First-principles data

monoclinic Bi3SbS2Se2Te2 (Cm) | r2SCAN+D3(BJ) | cell volume per atom: 29.6 Å³/atom
(0 0 1) orthorhombic Bi2SSe2 surface (Pnma), 5.8 Å film | HSE06 hybrid DFT | valence band maximum below the vacuum level: 5.57 eV